Simulation summary

We ran vdW-DF-cx on Li2BaGeS4 (space group No. 121) and found that its ΔH_f is -1.34 eV atom⁻¹.
We ran optB86b-vdW on SnBrF (space group No. 11) and found that its ΔH_f is -1.57 eV atom⁻¹.
When Tb2Mo2C3 (space group C2/m) is calculated with DFT-r2SCAN, the ΔH_f is -0.45 eV atom⁻¹.
When GaRhO3 (space group R-3) is calculated with DFT-r2SCAN, the ΔH_f is -1.43 eV atom⁻¹.
We ran r2SCAN+rVV10 on Y2Os2I (space group R-3m) and found that its ΔH_f is -0.61 eV atom⁻¹.
When AgBiGe3Te5 (space group No. 160) is calculated with r2SCAN+rVV10, the ΔH_f is -0.08 eV atom⁻¹.
We ran DFT-r2SCAN on LiLuSe2 (space group No. 156) and found that its ΔH_f is -1.88 eV atom⁻¹.
When Sc2In6SnC (space group No. 166) is calculated with DFT-r2SCAN, the ΔH_f is -0.24 eV atom⁻¹.